Computed values

fcc Cu Σ5 (210)[001] symmetric tilt grain boundary with Al segregant, taking the place of copper atoms, 1.17 solute atoms per square nanometre by LAK + Landauer transport (remark: the same calculation in r2SCAN missed its lab check on pure metals' clean boundaries; may not be converged) -> specific resistance added to the clean boundary's -0.009 fΩ m², specific resistance 0.136 fΩ m², mean electron reflection probability 13.6 %, Landauer conductance per area 0.9971 ×10¹⁵ S/m²
S at the Σ5 (001) twist grain boundary in bcc Mo, interstitial, 2.01 solute atoms per nm² by LAK + Landauer transport (remark: the same calculation in r2SCAN missed its lab check on pure metals' clean boundaries; may not be converged) -> specific resistance added to the clean boundary's 0.3 fΩ m², specific resistance 1.49 fΩ m², mean electron reflection probability 64.0 %, Landauer conductance per area 0.4300 ×10¹⁵ S/m²